First-principles data

crystal, system, functional, remark, result
amorphous HfO2 surface with an OH density of 6.7 nm⁻², "reaction GaCl3 → GaCl2* + Cl* at a full inhibitor layer of (dimethylamino)trimethylsilane (bound by SiMe3(NMe2) + H* → SiC3H9* + C2H7N; 2.5 per nm²), in-plane cell area 1.19 nm², pressure of the gas 10 Pa", transition-state theory on ωB97M-V//r²SCAN+rVV10, not checked against measurements; one patch of a glass that a learned potential made; with estimated vibrations, decadic logarithm of the rate coefficient in s⁻¹ for reaction out of the adsorbed state at 250 °C 1.0
bare (110) face of tungsten, "reaction C6H6N* + NH3 → aniline + NH2* at a full inhibitor layer of aniline (bound by aniline → C6H6N* + ½ H2; 2.7 per nm²), 1.48 nm² periodic slab model", rev-vdW-DF2//r²SCAN+rVV10, r2SCAN+rVV10 missed its lab check on layers' densities and losses, "TS energy relative to separated reactants 0.38 eV; ΔE, separated reactants → adsorbed products 0.33 eV; overall reaction energy, separated reactants to separated products 1.35 eV; product desorption energy 1.03 eV"
O-terminated TiN(111) with 1 ML O on the sites of the next N layer and H on 1/3 of the O atoms, "bis(ethylbenzene)molybdenum adsorbed, in-plane cell area 1.62 nm², pressure of the gas 10 Pa", transition-state theory on optB88-vdW//r²SCAN+rVV10, not checked against measurements, "log10 θeq of the intact molecule at 250 °C, neglecting reactions -1.1"
amorphous SiO2 surface with an OH density of 4.1 nm⁻², "reaction [C4H9O3P]H* + Hf(MeCp)2Me(OMe) → [C4H9O3P]Hf(MeCp)2(OMe)* + CH4 (Hf(MeCp)2Me(OMe) = methoxo(methyl)bis(methylcyclopentadienyl)hafnium) at a full inhibitor layer of butylphosphonic acid (bound by BuPO3H2 + OH* → PC4H10O3* + H2O; 3.4 per nm²), in-plane cell area 1.45 nm², pressure of the gas 10 Pa", transition-state theory on HSE06-D3(BJ)//r²SCAN+rVV10, "not checked against measurements; from a constrained structure, not a true saddle; one patch of a glass that a learned potential made; the slab has a lower form; the top may be a constrained point on the way into the layer; with estimated vibrations", decadic logarithm of the rate coefficient in s⁻¹ for reaction out of the adsorbed state at 250 °C -3.0; decadic logarithm of the reaction probability per incident molecule at 250 °C -13.8
bare Cu(111), "bis(N,N'-diisopropylacetamidinato)manganese adsorbed, 1.48 nm² cell, gas at 10 Pa", transition-state theory on rev-vdW-DF2//r²SCAN+rVV10, this method missed its lab check on desorption; crowded by its periodic images; the adsorbed molecule has a nearly broken bond, "log10 θeq of the intact molecule at 250 °C, neglecting reactions -1.1"
bare Ru(0001), "reaction [C5H14NSi]* + RuCpEt(CO)2 → Et* + [C5H14NSi]Ru(C5H5)(CO)2* (RuCpEt(CO)2 = dicarbonyl(cyclopentadienyl)(ethyl)ruthenium) at a full inhibitor layer of (dimethylamino)trimethylsilane (bound by SiMe3(NMe2) → SiC5H14N* + ½ H2; 1.9 per nm²), 1.57 nm² cell, gas at 10 Pa", transition-state theory on optB88-vdW//r²SCAN+rVV10, "not checked against measurements; from a constrained structure, not a true saddle; with estimated vibrations", decadic logarithm of the rate coefficient in s⁻¹ for reaction out of the adsorbed state at 250 °C -18.5